* As_2O≡Ga• centre near the interface of Al2O3 on cation-terminated In0.5Ga0.5As(001), 0.5 Å into the In0.5Ga0.5As from interface 2, the lower cation-terminated (001) face of In0.5Ga0.5As against Al2O3, total charge 0, reaction: Ga-H + H2O → Ga-OH + H2: RPBE (remark: one path at one site in one model; an end point may not be fully relaxed; more than one step, with one saddle converged; not checked against measurements) ΔETS relative to a lone neutral passivated DB and H2O gas 0.87 eV
* Si dangling bond (Ge, O, Si back bonds) near the interface in HfO2/SiO2/Si0.75Ge0.25(001) strained to match Si, 0.6 Å into the Si0.75Ge0.25 from interface 1, the upper (001) face of Si0.75Ge0.25 against SiO2, total charge 0, reaction: among the atoms of Si-Cl + H2O, a step that breaks Si-Cl and O-H and forms Si-O, Hf-Cl and O-H: RPBE (remark: one path at one site in one model; a more direct path may be much lower; not checked against measurements) ΔETS relative to a lone neutral passivated DB and H2O gas 2.94 eV